With SCAN+rVV10, we obtain for CaIrPtO6 (space group P312) a formation energy of -1.38 eV per atom.

With optB86b-vdW, we obtain for Al5PAs2Sb2 (space group Imm2) (remark: doubtful: it includes the strain energy of another functional's geometry) a formation energy of -0.35 eV per atom.

Calculations on HfTaTiSi6 (space group P2) with vdW-DF-cx (remark: doubtful: it includes the strain energy of another functional's geometry) yield a formation energy of -0.57 eV per atom.

Calculations on TlSe-type InGaSe2 with SCAN+rVV10 yield a formation energy of -0.57 eV per atom.

With AM05, we obtain for Ba2SrIn2 (space group P-3m1) a formation energy of -0.31 eV per atom.

With PET-OMAD-S (machine-learned potential), we obtain for WTa3C4 (space group Amm2) a formation energy of 0.08 eV per atom.

With DFT-r2SCAN, we obtain for Sb3AlN3As (space group Pm) a formation energy of 0.03 eV per atom.

Calculations on CSi2Ge3 (space group Imm2) with DFT-r2SCAN yield a formation energy of 0.30 eV per atom.

With r²SCAN+SOC, we obtain for CaRhZn (space group Imma) a formation energy of -0.51 eV per atom.

With PET-OMat-S (machine-learned potential), we obtain for Ca3YAl8 (space group P3m1) a formation energy of -0.38 eV per atom.

Calculations on CdInPSe (space group R3m) with GAM yield a formation energy of -0.28 eV per atom.

With DFT-r2SCAN, we obtain for TiTa2Pt (space group Ama2) a formation energy of -0.58 eV per atom.

With rVV10, we obtain for YGaTe3 (space group Cmc21) a formation energy of -0.81 eV per atom.

With DFT-r2SCAN, we obtain for RbKSe (space group F-43m) a formation energy of -1.27 eV per atom.

With DFT-PBEsol, we obtain for KAlF2Cl2 (space group P4/mmm) a formation energy of -2.59 eV per atom.

Calculations on La3Y2LuSb3P3 (space group Cm) with DFT-PBEsol yield a formation energy of -1.37 eV per atom.

With PET-MAD-S 1.6 (machine-learned potential), we obtain for KLiCdS2 (space group P3m1) a formation energy of -1.27 eV per atom.

With TM, we obtain for CaAgSCl (space group R-3m) (remark: doubtful: it includes the strain energy of another functional's geometry) a formation energy of -1.51 eV per atom.

With DFT-PBEsol, we obtain for YTeF (space group Cmcm) a formation energy of -2.61 eV per atom.

Calculations on NbVPd2 (space group P4/mmm) with r²SCAN+SOC yield a formation energy of -0.24 eV per atom.

Calculations on Pb7SnTe8 (space group P4/mmm) with PET-OMat-S (machine-learned potential) yield a formation energy of -0.40 eV per atom.

With DFT-PBEsol, we obtain for Cs3KAu2P2 (space group Pm) a formation energy of -0.46 eV per atom.

With DFT-HSE06, we obtain for Ta2CoNi3 (space group R-3m) a formation energy of 0.00 eV per atom.

Calculations on Al5Sn (space group Cmmm) with PET-OMAD-S (machine-learned potential) yield a formation energy of 0.09 eV per atom.

Calculations on CdZnS2 (space group Cm) with optB86b-vdW (remark: doubtful: it includes the strain energy of another functional's geometry) yield a formation energy of -0.79 eV per atom.

With RPA@r²SCAN, we obtain for SrVAsO6 (space group P312) a formation energy of -2.30 eV per atom.

With optB86b-vdW, we obtain for YCoAl2 (space group Cmcm) (remark: doubtful: it includes the strain energy of another functional's geometry) a formation energy of -0.56 eV per atom.

With PET-MAD-S 1.6 (machine-learned potential), we obtain for CuAl3 (space group P21/m) a formation energy of -0.07 eV per atom.

Calculations on K2CdGeO4 (space group I-4) with SevenNet-l3i5 (machine-learned potential) yield a formation energy of -1.61 eV per atom.

With PET-OMat-S (machine-learned potential), we obtain for VCoGe (space group F-43m) a formation energy of -0.38 eV per atom.

With r²SCAN+SOC, we obtain for TaAlRu3 (space group Cmcm) (remark: doubtful: it includes the strain energy of another functional's geometry) a formation energy of -0.47 eV per atom.

With r²SCAN+rVV10, we obtain for SrCaRhGa (space group R3m) a formation energy of -0.50 eV per atom.